At the r2SCAN-L level, BeP2 (C2/c, monoclinic) shows a calculated VBM–CBM gap of 1.1 eV.
At the DFT (r2SCAN) level, RaPo3(1 0 0) surface (P4/mbm, tetragonal) (8.2 Å thin film) shows a valence band maximum below the vacuum level of 5.1 eV.
According to DFT (PBEsol), a sulfur dopant on a bromine site (S(Br)) (4-fold site) in CsAg2Br3 (Cmcm, orthorhombic) (substituted fraction x = 1/12) has a ΔE_sub of 1.5 eV.
At the DFT (r2SCAN) level, AlP3(0001) surface (R-3m, rhombohedral) (9.1 Å thin film) shows a surface energy σ of 0.3 J/m2.